Calculated properties

3-atom Mo cluster on Si(100)-(2×1):H with one H on each dimer atom, lowest-energy structure found, surface reactions included | rev-vdW-DF2 (remark: the same calculation in r2SCAN+rVV10 missed its lab check; an atom lies within the surface; includes the cost of raising sunken adatoms to the surface; it reacts with the surface, and a lower structure may well be missing) | −E_form per atom of the adsorbed cluster, relative to isolated adatoms (positive = stable): 0.51 eV